Simulation summary

crystal & system & theory & remark & energy relative to AbBcBbA BaAcAaB stacking [meV per unit cell] & interlayer distance between facing atomic planes [Å] & potential step (top vacuum minus bottom vacuum) [mV] \\
\hline
bilayer of WSiGeN4 (N-Ge-N-W-N-Si-N from the bottom) on MoSi2N4 with its upper layer shifted 7/12 of the cell's long diagonal from AbBcBbA AcCbCcA stacking & sites lettered from the bottom, anions in capitals, strained to a common lattice, AbBcBbA BaAcAaB is at 1/3 & r2SCAN+rVV10 & not checked against measurements & 40.36 & 3.041 & 543.3 \\